{"compound": "Ru2Mn2ScLuSi2Ge2", "space_group": "C222", "system": "1 + 1 superlattice", "method": "r2SCAN", "avg. distance from Ge to its 5 NNs [Å]": 2.437}
{"compound": "Ga6Ba2SiGe", "space_group": "Aem2", "system": "2 + 2 superlattice", "method": "r2SCAN", "avg. distance from Ge to its 5 NNs [Å]": 2.666}